Simulation summary

r2SCAN run on a-InGaZnO4 cooled at a rate of 270 × 10¹² K/s, In atom (with a share of the trapped electrons; neighbours O at 2.10, 2.20, 2.36 and 2.37 Å; nearest metal Ga at 2.64 Å; 2.53 Å from the defect) at interstitial H (charge -1; as a hydroxyl; nearest metals Zn at 2.4 Å, Zn at 2.4 Å, In at 2.5 Å, Ga at 2.6 Å and In at 2.6 Å) (remark: a learned potential made the glass; metals trap two of the electrons, and in HSE06 such forms are almost never as stable as charge +1) finished: excess s-electron population in the atomic sphere over that of the same atom in the absence of the defect = 0.16
r2SCAN run on non-crystalline In-Zn oxide of metal composition In:Zn = 1:2, Zn atom (with a share of the trapped electrons; neighbours O at 1.95, 1.96 and 2.07 Å; nearest metal In at 2.58 Å; 3.04 Å from the defect) at interstitial H (charge -1; as a hydroxyl; nearest metals Zn at 2.3 Å, Zn at 2.4 Å, Zn at 2.5 Å, In at 2.8 Å and Zn at 3.0 Å) (remark: a learned potential made the glass; metals trap two of the electrons, and in HSE06 such forms are almost never as stable as charge +1) finished: excess s-electron population in the atomic sphere over that of the same atom in the absence of the defect = 0.05